Calculated properties

When a Ga atom (bonded to 5 O; to 6 O without the defect; 2.34 Å from the defect) at an O vacancy (charge +2; the missing O was bonded to 2 In and 2 Ga; nearest metals Ga at 2.2 Å, In at 2.3 Å, Ga at 2.3 Å, In at 2.7 Å and Zn at 3.0 Å) in amorphous-phase InGaZnO4 is calculated with HSE06 on r2SCAN geometries (remark: such values missed their lab check; a learned potential made the glass; includes a lasting rearrangement of the glass), the nuclear quadrupole coupling constant C_Q of ⁷¹Ga is 18.4 MHz.
When a Ga atom (bonded to 4 O; 3.78 Å from the defect) at an O vacancy (charge 0; the missing O was bonded to 3 Ga; nearest metals Ga at 1.6 Å, Ga at 1.6 Å, Ga at 3.0 Å, Ga at 3.1 Å and Ga at 3.8 Å) in amorphous-phase Ga2O3 is calculated with LAK on r2SCAN geometries (remark: such values missed their lab check; a learned potential made the glass), the nuclear quadrupole coupling constant C_Q of ⁷¹Ga is -14.2 MHz.